First-principles data

TlScZrS6 (C2/c) | r2SCAN+rVV10 | formation energy from the elements -1.33 eV/atom
LuMnGa (P-62m) | r2SCAN | formation energy from the elements -0.50 eV/atom